adsorbate-free Mo(110), surface Mo atom (bonded to 10 Mo, and to 2 C of the adsorbate; 0.2 Å above the adsorbate-free surface's top heavy atom) beside intact adsorbed benzotriazole, at a coverage of 0.89/nm²
functional: PBEsol ΔSCF on r²SCAN+rVV10 geometries
remark: its lab check passed, but had no case like this
Fermi-referenced Mo 3d5/2 XPS binding energy calibrated to a single measured peak: 227.81 eV
ΔBE(Mo 3d5/2) vs. the substrate peak: -0.08 eV